Simulation summary

With r²SCAN+rVV10, we obtain for hexagonal MgIn₂P₂ in No. 194 a density of states N(E) averaged over approximately E_F ± 0.2 eV of 0.036 states/eV per atom.
Calculations on hexagonal W₂GaC in No. 194 with r²SCAN yield a density of states N(E) averaged over approximately E_F ± 0.2 eV of 0.500 states/eV per atom.
With r²SCAN, we obtain for TiMo7 in Cmmm (-3% biaxial strain in the (100) plane, other dimensions held) a density of states N(E) averaged over approximately E_F ± 0.2 eV of 0.630 states/eV per atom, an elastic strain energy of 57.29 meV per atom and a half-trace of the in-plane stress tensor (compression negative) of -20.25 GPa.
Calculations on rhombohedral RuGaCl₆ in No. 148 with PBEsol yield a density of states N(E) averaged over approximately E_F ± 0.2 eV of 0.553 states/eV per atom, a spin polarization P close to the Fermi level of -57.80 % and a maximum site-projected spin moment of 0.617 μ_B.
With GFN1-xTB (tight binding), we obtain for monoclinic ZrNbSe₄ in No. 10 (+1.5% uniaxial strain along [001]) (remark: doubtful: it relaxed to a cell whose proportions differ from the given one's by over 8%) a density of states N(E) averaged over approximately E_F ± 0.2 eV of 1.244 states/eV per atom, an elastic strain energy of 0.985 meV per atom and a uniaxial stress σ (positive in tension) of 0.924 GPa.
Calculations on trigonal CoAg₂CuIn₂ in No. 156 with SOGGA yield a density of states N(E) averaged over approximately E_F ± 0.2 eV of 0.654 states/eV per atom, a spin polarization P close to the Fermi level of -45.51 % and a maximum site-projected spin moment of 0.787 μ_B.
Calculations on NbPt2Se5Te in P3m1 with PBEsol yield a density of states N(E) averaged over approximately E_F ± 0.2 eV of 0.378 states/eV per atom.
Calculations on body-centered cubic tungsten (-0.5% uniaxial strain along [110]) with TM yield a density of states N(E) averaged over approximately E_F ± 0.2 eV of 0.421 states/eV per atom, an avg. Fermi velocity v_F of 8.022 10⁵ m/s, an elastic strain energy of 0.627 meV per atom and a uniaxial stress σ (positive in tension) of -2.355 GPa.
With HSE06, we obtain for Pb7Bi2 in P-31m (-2.4% biaxial strain in the (0001) plane) (remark: doubtful: the k-mesh, or the interpolation on it, may be too coarse) a density of states N(E) averaged over approximately E_F ± 0.2 eV of 0.587 states/eV per atom, an elastic strain energy of 9.505 meV per atom and a half-trace of the in-plane stress tensor (compression negative) of -1.881 GPa.
Calculations on tetragonal Co₄Cu₃ in No. 139 with r²SCAN yield a density of states N(E) averaged over approximately E_F ± 0.2 eV of 0.620 states/eV per atom, a spin polarization P close to the Fermi level of -57.88 % and a maximum site-projected spin moment of 1.802 μ_B.
Calculations on Nb6MnAl in Pm-3 with HSE06 yield a density of states N(E) averaged over approximately E_F ± 0.2 eV of 0.413 states/eV per atom, a Voigt–Reuss–Hill shear modulus of 55.44 GPa, an E_Hill of 151.8 GPa, an elastic constant C11 of 368.4 GPa, an elastic constant C12 of 106.0 GPa and an elastic constant C44 of 28.40 GPa.
With PBEsol, we obtain for cubic CuAg₇ in No. 225 (+1% biaxial strain in the (100) plane) a density of states N(E) averaged over approximately E_F ± 0.2 eV of 0.274 states/eV per atom, an elastic strain energy of 1.917 meV per atom and a half-trace of the in-plane stress tensor (compression negative) of 1.980 GPa.